Ca₃VN₃ (No. 63), Pb_V, site fraction 1/4 by HSE06 => lattice parameter a 8.745 Å, lattice parameter b 10.35 Å, unit cell dimension c 5.043 Å, doped-site bond distance d_avg, averaged over the 3 nearest neighbours 2.236 Å, per-atom volume change ΔV/V0 3.280 %